Calculated properties

[HSE06] aluminum orthoarsenate (AlAsO₄) [#4]: calculated VBM–CBM gap = 6.29 eV
[BEEF-vdW] AlCu₄ZnZr₂ [#164]: average volume per atom = 15.8 Å^3/atom
[PET-OMAD-S (machine-learned potential)] BaPb₄SrTe₆ [#12], -1.2% axial strain in the [010] direction: energy difference ΔE with respect to the unstrained lattice = 0.566 meV per atom, uniaxial stress σ (positive in tension) = -0.417 GPa
[GAM] Al₂CaNiPt₂ [#65]: calculated VBM–CBM gap = 0.00 eV
[PBEsol+D3] AsBiLu₂ [#166]: density of states within about 0.2 eV of the Fermi energy = 0.180 states/eV per atom, mean Fermi speed = 6.958 10⁵ m/s
[HSE06] Ba₂O₆SrTe [#148]: calculated VBM–CBM gap = 5.19 eV
[PBEsol] sodium ozonide (NaO₃) [#4], -0.5% axial strain in the [001] direction (remark: without LO-TO splitting): highest optical phonon frequency at Γ = 1066 cm⁻¹
[rVV10] PoSe₂ [#12] (remark: doubtful: it relaxed to a cell whose proportions differ from the given one's by over 8%; without LO-TO splitting): highest optical phonon frequency at Γ = 156 cm⁻¹
[r²SCAN+SOC] Mo₃Nb [#71], external pressure of 8 GPa: average volume per atom = 15.7 Å^3/atom
[r2SCAN] CrB-type AlZr: bulk modulus B0 = 114 GPa
[r2SCAN] HfO₃Zn [#161]: static dielectric constant = 27.8
[HSE06] CdTe [P42/mnm]: calculated VBM–CBM gap = 1.63 eV [experiment: CdTe (β, F-43m): band gap 1.44 eV (300 K)]
[PBEsol] Ag₃Au [#139], -3% (001) biaxial strain: calculated VBM–CBM gap = 0.00 eV
[PBEsol] Cs2PdH6 [Fm-3m]: calculated VBM–CBM gap = 3.34 eV
[PBEsol+DMFT] KP₂Rh₂ [#139]: calculated VBM–CBM gap = 0.00 eV
[B3LYP] Ag₂Se₂Sr [#166]: calculated minimum vertical band gap = 1.286 eV